wurtzite AlAs [P63mc] was studied in DFT (r2SCAN), where its density equals 3.697 g/cm³, its mean distance to the nearest neighbour equals 2.456 Å, its lattice constant a equals 4.005 Å, its lattice constant c equals 6.589 Å and its mean distance from the Al site to its 4 nearest neighbours equals 2.459 Å. Measurements on AlAs (zincblende, F-43m) find a density of 3.76 g/cm³ (calculated from lattice parameter).
PbAl2SnO6 [Fm-3m, No. 225] was studied in DFT-PBEsol, where its density equals 7.542 g/cm³, its mean distance to the nearest neighbour equals 2.026 Å, its lattice constant a equals 7.483 Å and its mean distance from the Al site to its 6 nearest neighbours equals 1.871 Å.